DFT results

[HSE06] InGa2P2Sb (Cm): formation energy from the elements = -0.34 eV/atom
[rSCAN] Mg4BC (P3m1) (remark: doubtful: it includes the strain energy of another functional's geometry): formation energy from the elements = 0.07 eV/atom
[rev-vdW-DF2] Sc2RuPd (P4/mmm) (remark: doubtful: it includes the strain energy of another functional's geometry): formation energy from the elements = -0.82 eV/atom
[PBEsol] Sr2Zn3 (Cmce): formation energy from the elements = -0.17 eV/atom
[r2SCAN] Zr2TiSnTe8 (P2/m) (remark: doubtful: it includes the strain energy of another functional's geometry): formation energy from the elements = -0.74 eV/atom
[HSE06] Cu2NiAsS4 (I-42m) (remark: doubtful: it includes the strain energy of another functional's geometry): formation energy from the elements = -0.20 eV/atom
[LAK] CsRbMgCrH6 (P3m1): formation energy from the elements = -0.27 eV/atom
[PBEsol] TaV3Cr2Co2 (I4mm): formation energy from the elements = -0.10 eV/atom
[HSE06] Mg2Sc3Cu (P4/mmm) (remark: doubtful: it includes the strain energy of another functional's geometry): formation energy from the elements = -0.12 eV/atom
[GAM] Cr5Mn (C2/m) (remark: doubtful: it includes the strain energy of another functional's geometry): formation energy from the elements = 0.27 eV/atom
[SevenNet-0 (machine-learned potential)] Y3Sn7 (Cmmm): formation energy from the elements = -0.56 eV/atom
[PET-OMat-S (machine-learned potential)] CaLaRh2Sn4 (P-1): formation energy from the elements = -0.71 eV/atom